| compound | method | remark | result |
|---|---|---|---|
| CaGa4O7 (100) on a CdP2 (010) substrate | r²SCAN+rVV10 | - | ideal work of separation 1.02 J/m2; minimum distance across the interface d_min 1.67 Å; interface dipole 1.37 eV |
| SnF3 (100) covered by ZnSnAs2 (100) | r²SCAN+rVV10 with HSE06 band edges | - | valence band step from the substrate to the film 2.49 eV; conduction band step from the substrate to the film -0.83 eV |
| Ni2In3 (10-10) on an Ag3Sn (100) substrate | r²SCAN+rVV10 | - | ideal work of separation 1.93 J/m2; minimum distance across the interface d_min 2.54 Å; CPD -0.32 eV |
| LaCuO3 (01-12) on a CaMg2Sb2 (0001) substrate | r²SCAN+rVV10 with HSE06 band edges | this method failed a lab check: a barrier's change between two metals on one substrate | φBn 0.48 eV; φBp 0.70 eV |